We ran r²SCANh on Ni4TiGeO8 (space group F-43m) and found that its V/N is 10.1 Å^3/atom. When Bi2FeO6 (space group P321) is calculated with r²SCAN+U, the enthalpy of formation is -1.23 eV atom⁻¹. We ran derived from diffusion Monte Carlo on cohesion (with LDA's fixed nodes) and from the RPA on formation and cohesion (on r²SCAN's orbitals) on gamma-BaAlF5 and found that its cohesive-energy deficit in the random-phase approximation (RPA) is 0.31 eV atom⁻¹. We ran r²SCAN+DMFT at 600 K with a fixed double counting on Ni5Ge2 (space group P63cm) and found that its smaller of the magnetic-ion shares of the valence and conduction band edge states in DMFT, taken as 0 when no gap exists or a wide band sets it is 0.00 %. We ran DFT (r2SCAN) on Sc3Ir4Zn (space group P4/mmm) and found that its total magnetic moment per atom is 0.00 μB per atom. When the (041) surface of O-Ti2NbAl is calculated with DFT (r2SCAN), the E_vac − E_F is 3.89 eV. We ran r²SCAN+U on BaCuV2O7 (space group Pnma) and found that its calculated energy gap is 2.21 eV. When Na2MgH4 (space group I4/mmm) is calculated with hybrid DFT (HSE06), the calculated energy gap is 4.56 eV. We ran hybrid DFT (HSE06) on Ag2HgSiTe2S2 (space group C2) and found that its calculated energy gap is 1.14 eV. We ran DFT (r2SCAN) on Zr3ZnN (space group Cmcm) and found that its V/N is 17.1 Å^3/atom. We ran DFT (r2SCAN) on NiCd3 (space group P42/mnm) and found that its enthalpy of formation is -0.03 eV atom⁻¹. We ran hybrid DFT (HSE06) on In2Cr3O8 (space group C2) and found that its calculated smallest direct gap is 1.84 eV, its theoretical density is 5.92 g/cc and its decomposition energy ΔE_d (compound minus competing phases) is 27 meV per atom. We ran G0W0 with the Wannier-Mott model (from r²SCAN) on SrIn2P2 (space group P63/mmc) (remark: with the binding by the Wannier-Mott model) and found that its calculated optical energy gap from BSE on top of G0W0 is 1.03 eV and its G0W0-BSE energy of the first direct exciton is 1.03 eV. We ran the RPA on the bulk modulus (on r²SCAN's orbitals) on Hf5Ga2C3 (space group R-3m) and found that its random phase approximation (RPA) bulk modulus B is 166 GPa. When LaAgNb2O7 (space group I-4m2) is calculated with the RPA on formation and cohesion (on r²SCAN's orbitals), the RPA formation energy is -2.67 eV atom⁻¹. When the (01-11) surface of Ti3NbIn2C2 (space group P3m1) is calculated with DFT (r2SCAN), the E_surf is 2.03 J m⁻². We ran r²SCAN+DMFT at 600 K, paramagnetic on In3VO6 (space group R3) (double counting: following, bands: r2scan, kelvin: 600) and found that its largest PM-state long-lived site magnetic moment along one axis calculated with DMFT is 1.95 μB and its maximum instantaneous local moment along a single axis (DMFT) is 2.13 μB. When the (111) surface of Fe3Cu (space group Pm-3m) is calculated with DFT (r2SCAN), the E_surf is 2.20 J m⁻². When KAlTe2 (space group I4/mcm) is calculated with r²SCAN+rVV10, the theoretical density is 4.21 g/cc, the decomposition energy ΔE_d (compound minus competing phases) is -84 meV per atom and the atomisation energy per atom is 3.37 eV atom⁻¹. When ZrWO4 (space group P2/c) is calculated with hybrid DFT (HSE06), the calculated smallest direct gap is 1.66 eV and the calculated band gap including spin-orbit coupling is 1.47 eV. When NiMnSc2O6 (space group R3) is calculated with r²SCAN+U, the calculated smallest direct gap is 2.39 eV. We ran DFT (r2SCAN) on Mn6C (space group Cmcm) and found that its V/N is 12.3 Å^3/atom. We ran r²SCAN+rVV10 on SiSe (space group Cmc21) and found that its V/N is 24.4 Å^3/atom. When BeIn2Te4 (space group I-4) is calculated with r²SCAN+rVV10 (remark: with a line 70% as strong at 129 cm⁻¹), the dominant Raman peak position (shifts > 50 cm⁻¹) is 103 cm^-1.